DFT results

1. Ni₇CuP₁₆ (#2): r²SCAN formation energy from the elements -0.36 eV atom⁻¹
2. Zn₃SiAs₂Se₂ (#115): HSE formation energy from the elements -0.54 eV atom⁻¹
3. V₃P (#223): r²SCAN formation energy from the elements -0.72 eV atom⁻¹
4. Bi₂CdSe₃Cl₂ (#12): r²SCAN formation energy from the elements -0.70 eV atom⁻¹
5. La2C2I (C2/c): r²SCAN+rVV10 formation energy from the elements -0.92 eV atom⁻¹
6. ScZr₂O₅Br (#11): r²SCAN+D4 formation energy from the elements -3.53 eV atom⁻¹
7. Cu3NbTeSe3 (R3m): r²SCAN formation energy from the elements -0.55 eV atom⁻¹
8. MgGaGe (P-62m): r²SCAN formation energy from the elements -0.03 eV atom⁻¹
9. CaLaBe4C4 (P4/mmm): r²SCAN formation energy from the elements -0.02 eV atom⁻¹
10. LiPd₂Sn (#225): r²SCAN formation energy from the elements -0.64 eV atom⁻¹
11. Ba2Zn3As2O2 (I4/mmm): r²SCAN formation energy from the elements -1.47 eV atom⁻¹
12. ScCrS₃ (#5): r²SCAN formation energy from the elements -1.55 eV atom⁻¹
13. CsCu₃S₂ (#164): r²SCAN+rVV10 formation energy from the elements -0.59 eV atom⁻¹
14. AgSnP2Se6 (C2): r²SCAN+rVV10 formation energy from the elements -0.21 eV atom⁻¹
15. Pt₂Al₃Si (#224): r²SCAN formation energy from the elements -0.89 eV atom⁻¹
16. ZrBeSi (#187): r²SCAN formation energy from the elements -0.78 eV atom⁻¹
17. WMoSe2S2 (P-6m2): HSE06+D3 formation energy from the elements -0.79 eV atom⁻¹
18. TiNb (#221): r²SCAN formation energy from the elements 0.09 eV atom⁻¹
19. Sc₆ReTe₂ (#189): r²SCAN formation energy from the elements -0.70 eV atom⁻¹
20. KAgMg₂F₆ (#123): r²SCAN formation energy from the elements -3.17 eV atom⁻¹
21. BaAuPb₃ (#129): r²SCAN formation energy from the elements -0.45 eV atom⁻¹
22. Li₂TiCl₆ (#12): r²SCAN+rVV10 formation energy from the elements -2.00 eV atom⁻¹
23. ScMg2 (I4/mmm): r²SCAN formation energy from the elements -0.03 eV atom⁻¹
24. NbMoO₅(OH) (#4): r²SCAN formation energy from the elements -2.21 eV atom⁻¹
25. SrGeSeS (P21): r²SCAN+rVV10 formation energy from the elements -1.36 eV atom⁻¹
26. K₃TlF₄ (#160): r²SCAN formation energy from the elements -2.65 eV atom⁻¹
27. aluminium niobate (#216): r²SCAN formation energy from the elements -2.98 eV atom⁻¹
28. K2Sr2Hg (I4/mmm): r²SCAN formation energy from the elements -0.20 eV atom⁻¹
29. RbSnIO6 (P312): r²SCAN formation energy from the elements -1.18 eV atom⁻¹
30. RuPo₂ (#205): r²SCAN formation energy from the elements -0.04 eV atom⁻¹
31. chromium sulfide chloride (#59): r²SCAN+rVV10 formation energy from the elements -1.30 eV atom⁻¹
32. ScWO₄ (#65): r²SCAN+U formation energy from the elements -2.92 eV atom⁻¹